Computed values

LiAu2Br5 (space group P1); r2SCAN+rVV10; monolayer thickness between outermost atomic centers: 4.04 Å; repeat distance per layer in the bulk: 5.40 Å; shortest interatomic distance between layers: 3.12 Å
InGaZnO₄ (space group P2/m), N_O–Sn_Ga, ordered alloy phase; PBE0 (remark: the host may rearrange around N_O–Sn_Ga(+3)); (+3/+1) CTL above the VBM: 0.85 eV
Ga₅P₃Se₃ (space group Pmm2), V_P, 1c site (0.5, 0, 0.75); r2SCAN with HSE06 band edges (remark: further charges may be stable); zero-phonon line for electron capture in charge state 0: 1.23 eV; Franck-Condon shift d_FC for capture of an electron by a center of charge 0: 0.35 eV; mean energy of the phonons coupled to electron capture by a center of charge 0: 21 meV; lower-bound Huang-Rhys factor for capture of an electron by the defect with charge 0: 16.9; classical electron capture barrier for charge state 0: 0.54 eV; PL band maximum ħω_max for radiative capture of a CBM electron in charge state 0: 0.88 eV
Bi₂(SO₄)₃ (space group R3̄), (011̄2)-oriented surface, terminated by O over O, O, O and 2 S; r2SCAN meta-GGA; E_surf: 0.20 J/m2
beta-Ga₂O₃, H_O, Wyckoff position 4i (0.5, 0, 0.76), at the chemical potential limit that most favours the defect; r2SCAN with HSE06 band edges (remark: further charges may be stable); energy of defect formation with the Fermi level at the gap centre: 0.56 eV
MgP2 (space group P43212), (101) surface, ending in MgP over P; r2SCAN meta-GGA; surface relaxation Δz of the outer Mg atoms (relative to the slab center, outward positive): -0.77 Å; surface relaxation Δz of the outer P atoms (relative to the slab center, outward positive): -0.01 Å
rock-salt BaS, Liᵢ, growth conditions most conducive to defect formation; r2SCAN+rVV10 with HSE06 band edges; energy of defect formation with the Fermi level at the gap centre: -0.68 eV
Y₄Zr₃O₁₂ (space group P1̄), Zrᵢ; r2SCAN with HSE06 band edges; (+4/+3) CTL above the VBM: 3.61 eV; (+4/+3) CTL below the CBM: 2.21 eV; (+3/+2) CTL above the VBM: 3.71 eV; (+3/+2) CTL below the CBM: 2.12 eV; (+2/+1) CTL above the VBM: 4.38 eV; (+2/+1) CTL below the CBM: 1.45 eV